Computed values

Within r2SCAN-D4//ωB97X-D3(BJ), gaseous GeCl4(NH3) (name: amminetetrachlorogermanium) (remark: not checked against measurements) is found to have a vertical ionisation energy (VIE) of 10.19 eV, an EA (vertical) of 0.76 eV, an adiabatic EA (anion relaxes to weakly associated fragments) of 2.15 eV and a VDE of the anionic complex of weakly interacting fragments of 3.66 eV.
gaseous SiHFI2 (name: fluorodiiodosilane) was studied in CCSD(T)//ωB97X-D3(BJ), where its vertical ionisation energy (VIE) equals 9.80 eV and its adiabatic ionization energy equals 9.56 eV.
Within ωB97M-V//ωB97X-D3(BJ), gaseous AsH2Ph (name: phenylarsine) (remark: not checked against measurements) is found to have a vertical ionisation energy (VIE) of 9.15 eV and an adiabatic ionization energy of 8.46 eV.
gaseous SiOI2 (name: diiodooxosilicon) was studied in PBE0-D3(BJ)//ωB97X-D3(BJ), where its vertical ionisation energy (VIE) equals 9.85 eV and its adiabatic ionization energy equals 9.71 eV.